Simulation summary

[GFN1-xTB (tight binding)] Si3Ge2Sn (No. 44), +1.2% biaxial strain in the (001) plane: volume = 25 Å³ per atom
[DFT-r2SCAN] DyTh (No. 221) (remark: not the ground state): volume = 32 Å³ per atom